Computed values

| compound | symmetry | system | method | mean bond length d_Si–Ga from the defect Si to its 4 nearest Ga atoms (64-atom host supercell, 1×1×1 k-mesh) [angstrom] | total spin moment m_spin [μB] |
|---|---|---|---|---|---|
| zincblende GaSb | #216 | pair made of Si on the Sb site and Te on the Sb site, Cs geometry, charge q = 0 | r2SCAN | 2.428 | 0 |